Crystal & Space group & System & Theory & Remark & Result \\
\hline
Si$_{44}$N$_{62}$H$_{26}$ supercell representing amorphous SiN:H with 20 at% H & - & reaction Si-H + HBr → Si-Br + H2 of one molecule with one Si-H bond, at one 1.48 Å bond picked as typical, with the attacked Si bonded to 2 H and 2 N, and the leaving H to 1 Si, with the molecule beside it, before it reacts & r²SCAN+rVV10 & the glass is a bond-switching model & distance from the attacked Si to the leaving H 1.52 Å; distance from the attacked Si to the molecule's Br 3.13 Å; distance from the molecule's Br to the transferred H 1.48 Å; distance from the leaving H to the transferred H 1.27 Å \\
clean Ru(0001) surface & - & C atom (bonded to 2 H, O and C) of intact adsorbed BuOH, adsorbed at a surface density of 0.99 × 10¹⁴ per cm² & RPBE ΔSCF on r²SCAN+rVV10 geometries & its lab check passed, but had no case like this & core-level C 1s binding energy (from the Fermi level, calibrated to one measured line) 286.32 eV \\
4H-SiC & P63mc & vacancy of C, 4H polytype, charge -1, spin 1/2, on the quasi-cubic site of C, about Cs symmetry, nucleus: C with 4 Si at 1.86 to 1.89 Å, 3.73 Å from the atom with the most spin, mean of 2 alike & r²SCAN on HSE06 geometries & in a test radical the isotropic part was over 25% off the all-electron value & isotropic ¹³C hyperfine coupling a 3.46 MHz; axial ¹³C hyperfine coupling b (A∥ = a + 2b) 1.10 MHz \\
gas-phase dissociation BH2Me → BHMe + H & - & - & PBE0-D3(BJ)//ωB97X-D3(BJ) & not checked against measurements & bond dissociation energy at 0 K 4.25 eV \\
AlN & P63mc & wurtzite structure, in tension along [10-11], other stresses relaxed & r²SCAN & - & transverse strain (perpendicular to the load and to [-12-10], at 15% tensile strain) -4.5 %; transverse strain (perpendicular to the load and to [-12-10], at 17.5% tensile strain) -5.6 %; transverse strain (perpendicular to the load and to [-12-10], at 20% tensile strain) -6.5 %; transverse strain (perpendicular to the load and to [-12-10], at 20.6% tensile strain) -6.7 %; transverse strain (perpendicular to the load and to [-12-10], at 21.2% tensile strain) -6.9 %; transverse strain (perpendicular to the load and to [-12-10], at 21.9% tensile strain) -7.1 % \\
gas-phase reaction WOBr3 → WBr3 + O & - & - & RPBE//PBE0-D3(BJ) & not checked against measurements & reaction enthalpy at 298 K 686.6 kJ/mol \\
a-InGaZnO (In:Ga:Zn = 1:1:4) & - & O atom (bonded to 1 In, 1 Ga and 1 Zn; to 2 Ga and 1 Zn without the defect; 2.05 Å from the defect) at an O vacancy holding one H (charge +1; as H on metal; the missing O was bonded to 1 In, 1 Ga and 1 Zn; nearest metals In at 1.8 Å, Zn at 2.5 Å, Ga at 2.6 Å, In at 3.2 Å and Zn at 3.4 Å) & LAK on r²SCAN geometries & such values missed their lab check; a learned potential made the glass & quadrupole coupling C_Q of ¹⁷O -3.20 MHz \\
monoclinic HfO2 & P21/c & vacancy of O, charge -1, spin 1/2, on the O site with 4 Hf at a mean 2.20 Å, about C1 symmetry, nucleus: Hf with 7 O at 2.04 to 2.26 Å, 5.75 Å from the atom with the most spin & HSE06 & hardly checked against measurements for such a metal; the orbital term is left out, and may be large; the isotropic part lacks core polarization & isotropic ¹⁷⁷Hf hyperfine coupling a 19.7 MHz; axial ¹⁷⁷Hf hyperfine coupling b (A∥ = a + 2b) -0.50 MHz \\